mBEEF gives Co3Nb2NiSi6 in R3m, No. 160 an electronic density of states near the Fermi level (within about 0.4 eV) of 0.356 states/eV per atom.
r²SCAN gives AuZn8 in I4/mmm, No. 139 a density of 9.115 g/cc, an avg. NN distance rNN of 2.696 Å, a unit-cell edge length a of 8.253 Å, a unit-cell edge length c of 3.852 Å and an average distance from the Zn site to its 12 nearest neighbors of 2.739 Å.